DFT results

According to PBEsol, LiIn3Sb2Te2 [P-4m2] has a theoretical smallest direct gap of 0.184 eV.